Calculated properties

Cd<sub>2</sub>MgSe<sub>3</sub> (Cmc2<sub>1</sub>) (+1% biaxial strain in the (001) plane) was studied in PET-OMAD-S (machine-learned potential) (remark: without LO-TO splitting), where its highest-frequency Γ mode without LO–TO splitting equals 268 cm-1. HSF (P212121) was studied in r2SCAN+D3(BJ) (remark: doubtful: it relaxed to a cell whose proportions differ from the given one's by over 8%; without LO-TO splitting), where its highest-frequency Γ mode without LO–TO splitting equals 2677 cm-1.